DFT results

With r2SCAN, we obtain for strontium incorporated on the lutetium sublattice in Lu2Sn2O7 (Fd-3m, #227) (1 in every 8 substituted) a lattice parameter a of 10.35 angstrom, a doped-site bond distance d_avg, averaged over the 8 nearest neighbours of 2.558 angstrom and a change in average atomic volume of 1.564 %.
Calculations on AgGaS2 (Fdd2) with HSE06 yield a lattice parameter a of 8.150 angstrom, a cell parameter along the b axis of 8.152 angstrom, a length of lattice vector c of 10.46 angstrom, a calculated density of 4.620 g/cc, an average nearest-neighbor distance of 2.359 angstrom and a mean Ga–neighbor distance (4 nearest neighbors) of 2.289 angstrom. In experiments on AgGaS2 (I-42d), the density is 4.702 g/cm³ (298 K).